{"compound": "amorphous InGaZnO4 (cooled at 3 K/ps)", "system": "In atom (bonded to 6 O; 3.70 Å from the defect) at interstitial H (charge +1; as a hydroxyl; nearest metals Ga at 2.3 Å, In at 2.5 Å, In at 2.8 Å, In at 3.1 Å and Zn at 3.2 Å)", "method": "HSE06 on r²SCAN geometries", "remark": "such values missed their lab check, which had only other elements; a learned potential made the glass", "indium-115 quadrupolar coupling C_Q [MHz]": 120}